When the reaction OH* + ethanedithiol → C2H5S2* + H2O (ethanedithiol = 1,2-ethanedithiol) on non-crystalline SiO2 with 4.1 surface OH groups per square nanometer (in-plane cell area 1.45 nm², pressure of the gas 10 Pa) is calculated with transition-state theory on HSE06-D3(BJ)//r2SCAN+rVV10 (remark: not checked against measurements; one patch of a glass that a learned potential made; the slab has a lower form), the Arrhenius desorption energy E_des of the gaseous product, T = 250 °C is 0.56 eV and the lg(k_des/s⁻¹) for gaseous product desorption, T = 250 °C is 10.7.